a collision-limit estimate on ωB97M(2)//PBE0-D3(BJ) run on gas-phase reaction Bi(OEt)3 → Bi(OEt)2 + OEt (remark: not checked against measurements) finished: log10 of an upper bound on the high-pressure rate constant in s⁻¹ (200 °C) = -11.0, log10 of an upper bound on the high-pressure rate constant in s⁻¹ (300 °C) = -5.6, log10 of an upper bound on the high-pressure rate constant in s⁻¹ (400 °C) = -1.8